InGaZnO4 in the amorphous state, O atom (bonded to 3 In and 1 Ga; to 2 In and 1 Ga without the defect; 2.62 Å from the defect) at an O vacancy holding two H (charge +2; as one H on metal and a hydroxyl; the missing O was bonded to 3 In and 1 Zn; nearest metals In at 2.0 Å, In at 2.3 Å, In at 2.4 Å, Zn at 2.4 Å and Zn at 3.0 Å)
functional: r2SCAN meta-GGA
remark: not checked against measurements; a learned potential made the glass; without the cell's charged background, about 0.2 eV higher per unit of positive charge; with the core hole its sign may differ
initial-state O 1s binding-energy shift (relative to its element's mean in the defect-free film): 0.44 eV
initial-state O 1s binding-energy shift (relative to the same atom without the defect): 0.62 eV